RbNiCoCl6 in #149 by HSE06 -> calculated energy band gap 3.25 eV
KRu2P2 in I4/mmm by r²SCAN -> Ru–P nearest-neighbor distance 2.30 Å, K–P nearest-neighbor distance 3.49 Å
SrInUBr6 in P-31c by r2SCAN+U -> average net Bader charge per Sr atom 1.60 e, average net Bader charge per In atom 0.79 e, average net Bader charge per U atom 2.03 e, average net Bader charge per Br atom -0.74 e
Sr5NpN5 in #5 by r²SCAN -> abs(m_spin) on Np (SOC) 1.12 Bohr magnetons
Li2MgSnS4 in #82 by r²SCAN -> calculated lowest direct bandgap including spin-orbit interaction 2.99 eV
ordered Ca4Sb0.5As2.5 in #82 by r2SCAN+rVV10 -> As 4p orbital occupancy per atom 4.8, EF-referenced center of mass of the occupied As 4p partial DOS -1.26 eV
NbFeAs in #62 by r²SCAN -> mean Bader atomic volume of niobium 14.5 Å^3, mean Bader atomic volume of iron 11.7 Å^3, mean Bader atomic volume of arsenic 17.8 Å^3
Pb4Sn3WO13 in #160 by r2SCAN shifted to the HSE06 gap -> refractive index in the long-wavelength limit 2.32, electronic dielectric constant 5.37, index of refraction n for 589 nm light 2.44, Δn(λ → ∞) 0.059, Δn(589 nm) 0.083, optical absorption edge at 1 μm⁻¹ (direct transitions only) 3.05 eV